At the SCAN level, K2CaC2O6 in R-3m (-1.5% biaxial strain in the (0001) plane) shows an electron band mass of 0.77 m0.